DFT results

1. SrCaZnAs2 (#36): r²SCAN+rVV10 bulk elastic modulus 51 GPa
2. IrGeAs (#14): DFT (r2SCAN) ε′(633 nm) 20, imaginary part of the dielectric function at 633 nm 10
3. Hf6ZnAs2 (#189): DFT (r2SCAN) ΔHf -0.66 eV atom⁻¹
4. Sr3Ga3Al (C2/m): DFT (r2SCAN) Ga 4s PDOS per atom integrated over occupied states 1.3, occupied Ga 4s band centre relative to EF -5.99 eV, Ga 4p PDOS per atom integrated over occupied states 2.8, occupied Ga 4p band centre relative to EF -1.67 eV, Al 3p PDOS per atom integrated over occupied states 2.4, occupied Al 3p band centre relative to EF -2.51 eV